Calculated properties

We ran r²SCAN+rVV10, from the optical spectrum on intermetallic ThSn2 in Cmcm and found that its intraband plasma energy ħω_p is 3.11 eV.
When Nb3Te in Pm-3n is calculated with r²SCAN, from the optical spectrum, the intraband plasma energy ħω_p is 4.58 eV.